Calculated properties

HSE06 on r2SCAN geometries gives an O atom (bonded to 2 Ga and 1 Zn at 1.83 to 1.92 Å) in amorphous Ga-Zn mixed oxide with a molar Ga-to-Zn ratio of 5:1 (quenched structure 7, no defects) (remark: such values missed their lab check; a learned potential made the glass) a quadrupole coupling C_Q of ¹⁷O of 6.74 MHz.
HSE06 on r2SCAN geometries predicts that an O atom (bonded to 2 In and 1 Zn; to 3 In and 1 Zn without the defect; 3.45 Å from the defect) at an O vacancy holding two H (charge +2; as one H on metal and a hydroxyl; the missing O was bonded to 4 In; nearest metals In at 1.9 Å, In at 2.4 Å, In at 2.5 Å, In at 2.9 Å and Zn at 3.5 Å) in amorphous In-Zn mixed oxide with a molar In-to-Zn ratio of 2:1 (remark: such values missed their lab check; a learned potential made the glass) has a quadrupole coupling C_Q of ¹⁷O of 3.86 MHz.
r²SCAN gives an O atom (bonded to 3 Ga at 1.84 to 1.95 Å) in amorphous Ga-Zn mixed oxide with a molar Ga-to-Zn ratio of 1:2 (quenched structure 6, no defects) (remark: such values missed their lab check; a learned potential made the glass) a quadrupole coupling C_Q of ¹⁷O of 5.81 MHz and a field-gradient asymmetry η of 0.28.
LAK on r2SCAN geometries predicts that an O atom (bonded to 1 In, 1 Ga and 1 Zn; 3.30 Å from the defect) at an O vacancy (charge 0; the missing O was bonded to 1 In, 1 Ga and 1 Zn; nearest metals In at 1.8 Å, Ga at 2.5 Å, Zn at 2.6 Å, Zn at 2.7 Å and In at 3.3 Å) in amorphous indium gallium zinc oxide with an atomic ratio of In:Ga:Zn = 3:2:1 (remark: such values missed their lab check; a learned potential made the glass; it may ionize in a larger cell) has a quadrupole coupling C_Q of ¹⁷O of 4.20 MHz.
r²SCAN predicts that an O atom (bonded to 1 In, 1 Ga and 3 Zn at 1.88 to 2.38 Å) in amorphous In-Ga-Zn oxide (In:Ga:Zn = 2:1:3) (defect-free, quenched sample 7) (remark: such values missed their lab check; a learned potential made the glass) has a quadrupole coupling C_Q of ¹⁷O of -1.07 MHz and a field-gradient asymmetry η of 0.20.
LAK on r2SCAN geometries gives an O atom (bonded to 1 Ga and 2 Zn; 3.11 Å from the defect) at an O vacancy (charge +2; the missing O was bonded to 3 Ga; nearest metals Ga at 1.9 Å, Ga at 2.1 Å, Ga at 2.4 Å, Ga at 3.3 Å and Ga at 3.3 Å) in amorphous In-Ga-Zn oxide (In:Ga:Zn = 1:3:2) (remark: such values missed their lab check; a learned potential made the glass; includes a lasting rearrangement of the glass) a quadrupole coupling C_Q of ¹⁷O of 4.10 MHz.
LAK on r2SCAN geometries predicts that an O atom (bonded to 1 In and 2 Zn; to 2 In and 2 Zn without the defect; 3.85 Å from the defect) at interstitial H (charge -1; as a hydroxyl; nearest metals Ga at 2.4 Å, Zn at 2.5 Å, In at 2.6 Å, In at 2.8 Å and In at 2.9 Å) in amorphous indium gallium zinc oxide with an atomic ratio of In:Ga:Zn = 3:1:1 (remark: such values missed their lab check; a learned potential made the glass; it may ionize in a larger cell; metals trap two of the electrons, and in HSE06 such forms are almost never as stable as charge +1; includes a lasting rearrangement of the glass; the sign means little, as η is near 1) has a quadrupole coupling C_Q of ¹⁷O of 1.73 MHz.
HSE06 on r2SCAN geometries predicts that an O atom (bonded to 3 Ga; to 4 Ga without the defect; 3.03 Å from the defect) at an O vacancy (charge +2; the missing O was bonded to 3 Ga; nearest metals Ga at 2.1 Å, Ga at 2.5 Å, Ga at 2.8 Å, Ga at 3.1 Å and Ga at 3.2 Å) in amorphous In-Ga mixed oxide with a molar In-to-Ga ratio of 1:5 (remark: such values missed their lab check; a learned potential made the glass) has a quadrupole coupling C_Q of ¹⁷O of 3.96 MHz.
HSE06 on r2SCAN geometries gives an O atom (bonded to 3 In and 1 Zn; 3.64 Å from the defect) at an O vacancy (charge +2; the missing O was bonded to 2 In and 1 Ga; nearest metals Ga at 2.2 Å, In at 2.3 Å, In at 2.4 Å, Zn at 3.0 Å and In at 3.0 Å) in amorphous indium gallium zinc oxide with an atomic ratio of In:Ga:Zn = 4:1:1 (remark: such values missed their lab check; a learned potential made the glass; includes a lasting rearrangement of the glass) a quadrupole coupling C_Q of ¹⁷O of 3.21 MHz.
r²SCAN predicts that an O atom (bonded to 3 Ga; 2.57 Å from the defect) at an O vacancy (charge +2; the missing O was bonded to 3 Ga; nearest metals Ga at 2.3 Å, Ga at 2.3 Å, Ga at 2.5 Å, Ga at 3.1 Å and Ga at 3.1 Å) in amorphous Ga2O3 (remark: such values missed their lab check; a learned potential made the glass) has a quadrupole coupling C_Q of ¹⁷O of 6.23 MHz and a field-gradient asymmetry η of 0.17.
HSE06 on r2SCAN geometries predicts that an O atom (bonded to 1 In, 2 Ga and 1 Zn at 1.92 to 2.28 Å) in amorphous indium gallium zinc oxide with an atomic ratio of In:Ga:Zn = 1:4:1 (quenched structure 7, no defects) (remark: such values missed their lab check; a learned potential made the glass; the sign means little, as η is near 1) has a quadrupole coupling C_Q of ¹⁷O of -2.39 MHz.
r²SCAN gives an O atom (bonded to 3 In and 1 Ga; 3.21 Å from the defect) at an O vacancy (charge 0; the missing O was bonded to 2 In and 1 Ga; nearest metals Ga at 1.5 Å, In at 1.9 Å, In at 2.4 Å, In at 3.2 Å and Ga at 3.3 Å) in amorphous In-Ga mixed oxide with a molar In-to-Ga ratio of 2:1 (remark: such values missed their lab check; a learned potential made the glass) a quadrupole coupling C_Q of ¹⁷O of -1.54 MHz and a field-gradient asymmetry η of 0.77.
LAK on r2SCAN geometries predicts that an O atom (bonded to 2 Ga; to 2 Ga and 1 Zn without the defect; 2.53 Å from the defect) at an O vacancy with one H 2.0 Å away (charge -1; as H on metal; the missing O was bonded to 1 In and 2 Ga; the metals nearest to the vacant site are In at 1.5 Å, Ga at 2.0 Å, Ga at 2.6 Å, Zn at 3.3 Å and Ga at 3.4 Å) in amorphous indium gallium zinc oxide with an atomic ratio of In:Ga:Zn = 2:3:1 (remark: such values missed their lab check; a learned potential made the glass; it may ionize in a larger cell; metals trap two of the electrons, and in HSE06 such forms are almost never as stable as charge +1; the sign means little, as η is near 1) has a quadrupole coupling C_Q of ¹⁷O of 4.11 MHz.
r²SCAN gives an O atom (bonded to 2 Ga and 2 Zn; 3.83 Å from the defect) at interstitial H (charge -1; as a hydroxyl; nearest metals Zn at 2.2 Å, Ga at 2.5 Å, Zn at 2.5 Å, Zn at 2.7 Å and Ga at 3.0 Å) in amorphous Ga-Zn mixed oxide with a molar Ga-to-Zn ratio of 1:1 (remark: such values missed their lab check; a learned potential made the glass; metals trap two of the electrons; the sign means little, as η is near 1) a quadrupole coupling C_Q of ¹⁷O of -3.33 MHz and a field-gradient asymmetry η of 0.96.
HSE06 on r2SCAN geometries predicts that an O atom (bonded to 2 In and 1 Ga; 3.20 Å from the defect) at an O vacancy holding one H (charge +1; as H on metal; the missing O was bonded to 1 In and 2 Ga; nearest metals Ga at 1.9 Å, Ga at 1.9 Å, In at 2.4 Å, In at 3.4 Å and Ga at 3.5 Å) in amorphous In-Ga mixed oxide with a molar In-to-Ga ratio of 1:1 (remark: such values missed their lab check; a learned potential made the glass) has a quadrupole coupling C_Q of ¹⁷O of 6.17 MHz.
r²SCAN predicts that an O atom (bonded to 5 Zn at 1.96 to 2.37 Å) in amorphous Ga-Zn oxide (Ga:Zn = 1:5) (defect-free, quenched sample 6) (remark: such values missed their lab check; a learned potential made the glass) has a quadrupole coupling C_Q of ¹⁷O of -2.65 MHz and a field-gradient asymmetry η of 0.52.
LAK on r2SCAN geometries gives an O atom (bonded to 2 In and 2 Zn; to 1 In and 2 Zn without the defect; 3.58 Å from the defect) at interstitial H (charge -1; as H on metal; nearest metals In at 1.9 Å, In at 1.9 Å, In at 3.2 Å, In at 3.2 Å and In at 3.5 Å) in amorphous In-Zn mixed oxide with a molar In-to-Zn ratio of 5:1 (remark: such values missed their lab check; a learned potential made the glass; usually not the lowest form at this charge; includes a lasting rearrangement of the glass; the sign means little, as η is near 1) a quadrupole coupling C_Q of ¹⁷O of 2.85 MHz.
LAK on r2SCAN geometries gives an O atom (bonded to 3 Ga; 3.14 Å from the defect) at interstitial H (charge +1; as a hydroxyl; nearest metals Zn at 2.3 Å, Zn at 2.5 Å, Ga at 2.7 Å, Ga at 3.0 Å and In at 3.0 Å) in non-crystalline InGaZnO₄ formed by cooling at 270 kelvin per picosecond (remark: such values missed their lab check; a learned potential made the glass) a quadrupole coupling C_Q of ¹⁷O of 5.52 MHz.
HSE06 on r2SCAN geometries gives an O atom (bonded to 2 Ga at 1.79 Å) in amorphous Ga-Zn mixed oxide with a molar Ga-to-Zn ratio of 2:1 (quenched structure 4, no defects) (remark: such values missed their lab check; a learned potential made the glass; the sign means little, as η is near 1) a quadrupole coupling C_Q of ¹⁷O of 5.14 MHz.
LAK on r2SCAN geometries predicts that an O atom (bonded to 1 In and 2 Ga; 2.77 Å from the defect) at an O vacancy holding one H (charge +1; as H on metal; the missing O was bonded to 1 In and 2 Ga; nearest metals Ga at 1.7 Å, In at 2.2 Å, Ga at 2.4 Å, In at 3.2 Å and Ga at 3.6 Å) in amorphous In-Ga oxide (In:Ga = 1:2) (remark: such values missed their lab check; a learned potential made the glass) has a quadrupole coupling C_Q of ¹⁷O of 5.06 MHz.
r²SCAN gives an O atom (bonded to 1 In, 1 Ga and 1 Zn; 2.08 Å from the defect) at interstitial H (charge -1; as a hydroxyl; nearest metals In at 2.7 Å, Zn at 2.7 Å, Ga at 2.8 Å, Zn at 2.8 Å and Zn at 3.3 Å) in amorphous indium gallium zinc oxide with an atomic ratio of In:Ga:Zn = 5:1:6 (remark: such values missed their lab check; a learned potential made the glass; it may ionize in a larger cell; metals trap two of the electrons, and in HSE06 such forms are almost never as stable as charge +1) a quadrupole coupling C_Q of ¹⁷O of 4.30 MHz and a field-gradient asymmetry η of 0.52.
HSE06 on r2SCAN geometries predicts that an O atom (bonded to 1 In, 2 Ga and 1 Zn at 1.92 to 2.35 Å) in amorphous indium gallium zinc oxide with an atomic ratio of In:Ga:Zn = 2:1:2 (quenched structure 5, no defects) (remark: such values missed their lab check; a learned potential made the glass) has a quadrupole coupling C_Q of ¹⁷O of 2.53 MHz.
r²SCAN gives an O atom (bonded to 4 In; 2.48 Å from the defect) at an O vacancy (charge +2; the missing O was bonded to 4 In; nearest metals In at 2.1 Å, In at 2.1 Å, In at 2.6 Å, In at 3.0 Å and In at 3.5 Å) in amorphous In₂O₃ (remark: such values missed their lab check; a learned potential made the glass) a quadrupole coupling C_Q of ¹⁷O of 3.86 MHz and a field-gradient asymmetry η of 0.22.
LAK on r2SCAN geometries gives an O atom (bonded to 2 In, 1 Ga and 1 Zn; to 2 In and 1 Ga without the defect; 3.69 Å from the defect) at an O vacancy holding one H (charge +1; as H on metal; the missing O was bonded to 2 Ga and 1 Zn; nearest metals Ga at 1.7 Å, Zn at 2.2 Å, Ga at 2.9 Å, Ga at 3.0 Å and Zn at 3.3 Å) in amorphous indium gallium zinc oxide with an atomic ratio of In:Ga:Zn = 1:2:1 (remark: such values missed their lab check; a learned potential made the glass; includes a lasting rearrangement of the glass) a quadrupole coupling C_Q of ¹⁷O of 2.52 MHz.